When TiO2 (rutile) ((100) film at 0% biaxial strain, space group P42/mnm, the ideal rutile cell's axes, single domain at 0 K and fixed strain) is calculated with LDA (remark: the same calculation in r2SCAN+rVV10 missed its lab check; undoped rutile TiO2 comes out much too soft), the permittivity between fields of ±1 MV/cm (normal to the film) is 176, the polarization induced by 1 MV/cm (normal to the film) is 15.52 μC/cm² and the energy density stored at 1 MV/cm (normal to the film) is 7.35 J/cm³.
When AlH(CH3)2* + ScCl3* → AlH(CH3)2Cl* + ScCl2* on Al3Sc(111) (Al/Sc termination) is calculated with r2SCAN+rVV10//rev-vdW-DF2 (remark: this method puts whole depositions too far uphill), the reaction energy (each species adsorbed separately) is 0.80 eV.
We ran LDA on r2SCAN+rVV10 geometries on a free-standing (100) film of 6 cation layers cut from non-polar orthorhombic (Pbcn) HfO2 (indexed on a 4.9 × 5.7 × 5.2 Å cell, with 2 H2O taken up on each face per 30 Å² cell) (remark: not checked against measurements; sensitive to the arrangement of H) and found that its magnitude of the difference between its faces' vacuum levels is 0.00 eV.
When Ge on Se's site in gamma-InSe (space group R3m) (on the 3a site with 3 In neighbours at a mean 2.65 Å, with the pure elements as reservoirs) is calculated with r2SCAN+rVV10 with HSE06 band edges (remark: not checked against measurements), the formation energy with Fermi level in mid gap is 3.00 eV and the most stable charge with Fermi level in mid gap is -1 e.
We ran detailed balance with unit sticking on optB88-vdW//rev-vdW-DF2 on Ni(tmeda)Cl2 adsorbed on Ni-terminated δ-Ni2Si(100) (axes b < a < c) (tmeda: tetramethylethylenediamine) (remark: the same calculation in rev-vdW-DF2 missed its lab check on binding energies) and found that its log10 of the desorption rate constant in s⁻¹ (200 °C) is -10.1, its log10 of the desorption rate constant in s⁻¹ (300 °C) is -5.3 and its log10 of the desorption rate constant in s⁻¹ (400 °C) is -1.9.
We ran transition-state theory on HSE06-D3(BJ)//r2SCAN+rVV10 (no better than guessing on published processes) on the initial uptake of tetrakis(ethylmethylamido)hafnium with no inhibitor on native tungsten oxide, modeled as amorphous WO3 with 4.1 OH groups per nm², relative to amorphous SiO2 with 4.1 OH groups per nm² (p_precursor = 10 Pa) (remark: r2SCAN+rVV10 missed its lab check on sticking probabilities; first steps on ideal surfaces, not a film's selectivity; one patch of a glass that a learned potential made; the slab has a lower form; this approach missed its lab check on selectivity; uptake on SiO2 may be too high; uptake on oxidised W may be too high) and found that its log10 of the uptake rate on oxidised W over that on SiO2 (150 °C) is 0.0, its log10 of the uptake rate on oxidised W over that on SiO2 (250 °C) is 0.0 and its log10 of the uptake rate on oxidised W over that on SiO2 (350 °C) is 0.0.
When a Li-on-Ge substitution (Li_Ge) in ordered Ge0.25Si0.75 (space group P-4m2, #115) (ordered alloy, at the chemical-potential limit that minimizes the defect formation energy, μ_Li = -0.6 eV and μ_Ge = 0 eV referenced to the elements) is calculated with r2SCAN with HSE06 band edges (remark: the defect may not keep this charge in a larger cell; an unsure finite-size correction; not checked against measurements), the formation energy with Fermi level at valence band top (charge -3) is 6.90 eV.
When an O atom (bonded to 2 In, 1 Ga and 1 Zn; 3.64 Å from the defect) (the higher in coupling of 2 such) at interstitial H (charge -1; as a hydroxyl; nearest metals Zn at 2.5 Å, Ga at 2.8 Å, In at 2.9 Å, Zn at 3.0 Å and Ga at 3.1 Å) in amorphous InGaZnO4 quenched at 270 K/ps is calculated with HSE06 on r2SCAN geometries (remark: such values missed their lab check; a learned potential made the glass; metals trap two of the electrons, and in HSE06 such forms are almost never as stable as charge +1; includes a lasting rearrangement of the glass), the quadrupole coupling C_Q of ¹⁷O is 4.61 MHz.
We ran ωB97M-V//ωB97X-D3(BJ) on gaseous BeI (name: beryllium monoiodide) (remark: not checked against measurements) and found that its vertical ionization energy is 8.18 eV, its adiabatic ionization energy is 8.11 eV, its vertical electron affinity is 1.25 eV, its adiabatic electron affinity is 1.49 eV and its anion vertical detachment energy is 1.77 eV.
When the reaction SiH2Cl2* → SiH2Cl* + Cl* on Si-terminated C54-TiSi2(111) precovered with 10.3 Cl per nm² (1.36 nm² cell) is calculated with harmonic transition-state theory on r2SCAN+rVV10//rev-vdW-DF2 (remark: the same calculation in rev-vdW-DF2 missed its lab check on clean surfaces' barriers; the surface itself rearranges; the layer rearranges into a lower form than its reference; an adsorbed state may be short-lived; the layer has a lower arrangement that the search missed; counts from the reactant's rearranged layer; may include a further rebuilding of the surface; only an estimate, as no saddle converged), the log10 of the forward rate constant in s⁻¹ (200 °C) is -24.9, the log10 of the forward rate constant in s⁻¹ (300 °C) is -18.8, the log10 of the forward rate constant in s⁻¹ (400 °C) is -14.5 and the log10 of the backward rate constant in s⁻¹ (300 °C, per site at unit coverages) is -16.2.
We ran HSE06 on r2SCAN geometries on an O atom (neighbours Ga at 1.84 Å (which has 4 O), Zn at 1.96 Å (4 O), In at 2.01 Å (5 O); 2.9 Å from the defect) at an O vacancy holding one H (charge +1; as H on metal; the missing O was bonded to 2 In and 2 Zn; nearest metals Zn at 1.7 Å, In at 2.5 Å, In at 2.7 Å, Zn at 2.8 Å and Ga at 3.1 Å) in amorphous phase of In-Ga-Zn-O with 5:1:3 cation stoichiometry (remark: such values missed their lab check; a learned potential made the glass; includes a lasting rearrangement of the glass) and found that its quadrupole coupling C_Q of ¹⁷O is 4.93 MHz and its field-gradient asymmetry η is 0.49.
We ran r2SCAN+rVV10 on an O atom (in C5H7O2; bonded to C, and to Ga of the surface; one of 2 alike) of reacted acetylacetone (enol) (split into C5H7O2 (on Ga) and H (on O)) on bare β-Ga2O3(010) (coverage 0.73 per nm²) (remark: the surface is metastable, as it has a lower form; other products may be lower) and found that its bond length O-C is 1.28 Å, its bond length O-Ga (to the surface) is 1.91 Å and its height above the adsorbate-free surface's top heavy atom is 1.8 Å.